Simulation summary

Calculations on CrZr3Si4C8 [P1] with WC yield a net magnetization of 0.0 μ_B/atom.

Calculations on MnAlBSnO6 [R3] with HSE06 hybrid DFT yield a net magnetization of 0.5 μ_B/atom.